DFT results

Compound & Case & Functional & Remark & ¹¹⁵In quadrupolar coupling constant C_Q [MHz] & Quadrupolar asymmetry parameter η_Q \\
\hline
low-density a-InGaZnO4 (ρ = 5.53 g/cm³) & In atom (neighbours O at 2.10, 2.12, 2.14 and 2.23 Å; H at 1.81 Å; nearest metal Ga at 3.16 Å; 1.81 Å from the defect) at interstitial H (charge -1; as H on metal; nearest metals In at 1.8 Å, In at 2.1 Å, Zn at 2.9 Å, In at 3.4 Å and In at 3.5 Å) & LAK on r²SCAN geometries & such values missed their lab check, which had only other elements; a learned potential made the glass; usually not the lowest form at this charge & -106 & 0.50 \\